DFT results

The band of the O-H stretch of hydrogen-bonded OH bonded to Si (mixed with the O-H stretch of hydrogen-bonded OH bonded to Ge; the lower in wavenumber of 2 such; one mode per cell) at the reacting site before the step Ge-O-H* + Hf(NMe2)4 → Ge-O-Hf(NMe2)3* + HNMe2 (earlier: GeCl4 binds at O-H and loses Cl as HCl, then H2O replaces the grafted group's Cl with OH, releasing HCl (three times)) on α-cristobalite SiO2(101) with 4.9 single silanols per nm² (1.6 nm² cell) was studied in DFT (PBEsol) (remark: not checked against measurements), where its IIR per cell (E ⊥ surface) equals 150 km/mol.